DFT results

crystal; symmetry; case; experimental value; method; remark; result
4H-SiC; -; vanadium incorporated on the silicon sublattice, 4H phase, silicon k position, q = +1, 1×10²⁶ defects/m³, orientation-averaged, no scattering by free electrons or holes; -; PBEsol (partly with r2SCAN force constants) + T-matrix and Boltzmann transport; "the same calculation in r2SCAN missed its lab check on dopants that give free carriers; the defect's scattering is probably a little low; from a small supercell, whose images affect the defect strongly"; "κ_L at 200 K 409 W/mK; κ_L at 400 K 167 W/mK; κ_L at 600 K 110 W/mK"
C; Fd-3m; interstitial Co, charge -1, no free-carrier scattering, 1e20 defects/cm³; -; r2SCAN + T-matrix and Boltzmann transport; this method missed its lab check on dopants that give free carriers; "κ_L at 200 K 639 W/mK; κ_L at 400 K 344 W/mK; κ_L at 600 K 312 W/mK"
beta-Ga2O3; C2/m; averaged over directions; thermal conductivity 21 W/(m K) (β); HSE06 (partly with r2SCAN force constants) + Boltzmann transport (3- and 4-phonon and isotope scattering); not checked against measurements; "κ_L at 200 K 27.5 W/mK; κ_L at 300 K 16.2 W/mK; κ_L at 400 K 11.6 W/mK; κ_L at 600 K 7.51 W/mK"
zinc-blende GaAs; F-43m, cubic; antimony incorporated on the gallium sublattice (SbGa), charge +2, defect conc. 1E20 cm-3, w/o free-carrier scattering; -; PBEsol (partly with r2SCAN force constants) + T-matrix and Boltzmann transport; "the same calculation in r2SCAN missed its lab check on dopants that give free carriers; the defect's scattering is probably a little low; the change in the bonds probably reaches beyond the atoms calculated; from a small supercell, whose images affect the defect strongly"; "κ_L at 200 K 41.9 W/mK; κ_L at 400 K 21.2 W/mK; κ_L at 600 K 13.9 W/mK"
BN; F-43m; Ta on B's site, charge +2, no free-carrier scattering, 1e20 defects/cm³; -; r2SCAN + T-matrix and Boltzmann transport; "this method missed its lab check on dopants that give free carriers; the defect's scattering is probably a little low"; "κ_L at 200 K 256 W/mK; κ_L at 400 K 238 W/mK; κ_L at 600 K 217 W/mK"
wurtzite AlN; P6_3mc, hexagonal; boron incorporated on the nitrogen sublattice (BN), charge state +4, off-site B (interstitial–vacancy-like), free-carrier scattering neglected, defect concentration 1×10²⁰ cm⁻³, directionally averaged; -; PBEsol (partly with r2SCAN force constants) + T-matrix and Boltzmann transport; "the same calculation in r2SCAN missed its lab check on dopants that give free carriers; the defect's scattering is probably a little low"; "κ_L at 200 K 141 W/mK; κ_L at 400 K 79.7 W/mK; κ_L at 600 K 59.5 W/mK"
ZnInGaO4; R3m, rhombohedral; antimony incorporated on the zinc sublattice (SbZn), modeled as ordered, 1 x 10^20 defects per cm^3 of charge +3, ignoring phonon scattering by free carriers, mean over all directions; -; r2SCAN + T-matrix and Boltzmann transport; "this method missed its lab check on dopants that give free carriers; the defect's scattering is probably a little low; the real, disordered material conducts heat much less well"; "κ_L at 200 K 28.0 W/mK; κ_L at 400 K 13.5 W/mK; κ_L at 600 K 9.15 W/mK"
bixbyite In2O3; Ia-3; interstitial Zn, charge +2, no free-carrier scattering, 1e20 defects/cm³; -; r2SCAN + T-matrix and Boltzmann transport; "this method missed its lab check on dopants that give free carriers; the defect's scattering is probably a little low"; "κ_L at 200 K 12.8 W/mK; κ_L at 400 K 7.04 W/mK; κ_L at 600 K 5.12 W/mK"